We ran HSE06 on GeP<sub>2</sub>PbPt<sub>10</sub> in I4/mmm, #139 and found that its volume is 15.7 Å³ per atom.
We ran vdW-DF-cx on the point defect v<sub>Al</sub><sup>0</sup> (site 3 of 3) in Al<sub>3</sub>B<sub>5</sub>N<sub>5</sub>P<sub>3</sub> in Cm, #8 (32-atom supercell, referenced to the pure elements) (remark: doubtful: it includes the strain energy of another functional's geometry) and found that its defect formation energy is 5.37 eV.
We ran HSE06 on the (0001) surface of Mn2Ga2Si in P-3m1 (10.0 Å film) and found that its theoretical band gap is 0.00 eV.
We ran rVV10 on a neutral Se vacancy (next to 1 Mo and 2 V) in Mo3VS6Se2 in Pm (24-atom cell) (remark: doubtful: the average over energy may be far from the value at the Fermi level itself, and can even change the other way) and found that its density of states within about 0.4 eV of the Fermi level is 0.255 states/eV per atom.